Computed values

With r²SCAN, we obtain for Cu3ZnMg2 (R-3m, rhombohedral) a ΔE_f of -0.2 eV per atom.
With r²SCAN, we obtain for Sn2SrCs2Se2S2 (C2/m, monoclinic) a ΔE_f of -1.3 eV per atom.
Calculations on IrTaSi2 (Pmc21, orthorhombic) with optPBE-vdW yield a ΔE_f of -0.2 eV per atom.
With PET-OMat-S (machine-learned potential), we obtain for Ag5Ni (Cmmm, orthorhombic) a ΔE_f of 0.1 eV per atom.
Calculations on Pd6GeSi2 (P-62m, hexagonal) with r²SCAN yield a ΔE_f of -0.6 eV per atom.
With LDA, we obtain for K2PtSe2 (Cmc21) (remark: doubtful: it includes the strain energy of another functional's geometry) a ΔE_f of -0.9 eV per atom.
With LDA, we obtain for MoSi (P213, cubic) (remark: doubtful: it includes the strain energy of another functional's geometry) a ΔE_f of -0.4 eV per atom.
Calculations on ordered Ga0.6Al0.4As0.8Sb0.2 (Imm2, orthorhombic) with SCAN (remark: doubtful: it includes the strain energy of another functional's geometry) yield a ΔE_f of -0.4 eV per atom.
Calculations on Cu2NiW (P4mm, tetragonal) with LDA yield a ΔE_f of 0.1 eV per atom.
Calculations on Pb3SeO4I2 (Amm2, orthorhombic) with r²SCAN yield a ΔE_f of -1.0 eV per atom.
Calculations on W2IrPt (Pmm2) with GGA-PBEsol yield a ΔE_f of -0.3 eV per atom.
Calculations on YCaTeSe (R3m, rhombohedral) with r²SCAN yield a ΔE_f of -1.9 eV per atom.
With r²SCAN, we obtain for aluminium monoxycarbide (I-42d, tetragonal) a ΔE_f of -1.4 eV per atom.
With HSE06, we obtain for Sr3CaO8 (P2) a ΔE_f of -1.9 eV per atom.
With r2SCAN+D4+SOC, we obtain for AlGa2Sb3 (C2221, orthorhombic) (remark: doubtful: it includes the strain energy of another functional's geometry) a ΔE_f of -0.2 eV per atom.
With r²SCAN, we obtain for Cd5Pt (P-62m, hexagonal) a ΔE_f of -0.2 eV per atom.
Calculations on V2NbSi (Ama2, orthorhombic) with HSE06 (remark: doubtful: it includes the strain energy of another functional's geometry) yield a ΔE_f of -0.5 eV per atom.
With r2SCAN+D3(BJ)+SOC, we obtain for Zn7Se2Te5 (R3m, rhombohedral) (remark: doubtful: it includes the strain energy of another functional's geometry) a ΔE_f of -0.6 eV per atom.
With GGA-PBEsol, we obtain for ordered Hf0.75Ti0.25Se2 (C2/m, monoclinic) a ΔE_f of -1.1 eV per atom.
With vdW-DF-cx, we obtain for Al6IrLa (P4/mmm, tetragonal) (remark: doubtful: it includes the strain energy of another functional's geometry) a ΔE_f of -0.5 eV per atom.
Calculations on CdSr2I6 (P-31m, trigonal) with PET-OMat-S+D3(BJ) (machine-learned potential) yield a ΔE_f of -1.6 eV per atom.
Calculations on PdHfGe2 (P4/mmm, tetragonal) with GGA-PBEsol yield a ΔE_f of -0.5 eV per atom.
With GGA-PBEsol, we obtain for Ag3SO4F (P-43m) a ΔE_f of -0.9 eV per atom.
With vdW-DF-C09, we obtain for BaO4IBr (Aea2) (remark: doubtful: it relaxed to a cell whose proportions differ from the given one's by over 8%) a ΔE_f of -1.2 eV per atom.
With LDA, we obtain for Co3Sc2LuC6 (C2, monoclinic) (remark: doubtful: it includes the strain energy of another functional's geometry) a ΔE_f of -0.4 eV per atom.
Calculations on Sc2ZnO (R3m, rhombohedral) with HSE06 (remark: doubtful: it includes the strain energy of another functional's geometry) yield a ΔE_f of -1.5 eV per atom.
With optB88-vdW, we obtain for RhNi2Sn (P4/mmm) a ΔE_f of -0.2 eV per atom.
Calculations on PbZnSSe (P63mc) with GGA-PBEsol yield a ΔE_f of -0.5 eV per atom.
Calculations on Ni2TaP2 (P-3m1, trigonal) with MACE-MPA-0 (machine-learned potential) yield a ΔE_f of -0.6 eV per atom.
With r2SCAN+D3(BJ)-ATM, we obtain for CsKRbIrH6 (F-43m) a ΔE_f of -0.5 eV per atom.
Calculations on 3C-gallium(III) phosphide with GGA-PBEsol yield a ΔE_f of -0.4 eV per atom. Experimentally, it has a formation enthalpy of -101 kJ/mol.
With LDA, we obtain for MnMgO2 (P4/mmm, tetragonal) (remark: not the ground state) a ΔE_f of -2.1 eV per atom.